Q: What does LAK give for tetragonal RbGeTe<sub>2</sub> (No. 140) (on the lattice of RbSnTe2)?
A: The density of states within about 0.2 eV of the Fermi level is 0.403 states/eV per atom.

Q: What does OFR2 give for monoclinic NiMo<sub>2</sub>Si<sub>2</sub> (No. 12) (+2% uniaxial strain along [001], other dimensions held)?
A: The density of states within about 0.2 eV of the Fermi level is 0.490 states/eV per atom.

Task: estimate the DFT-LDA result for cubic CuIn<sub>3</sub> (No. 221).
Answer: density of states within about 0.2 eV of the Fermi level 0.432 states/eV per atom and mean Fermi velocity 12.97 10⁵ m/s

Q: What does HSE06+D3(BJ) give for tetragonal TiNbSe (No. 129)?
A: The density of states within about 0.2 eV of the Fermi level is 0.389 states/eV per atom.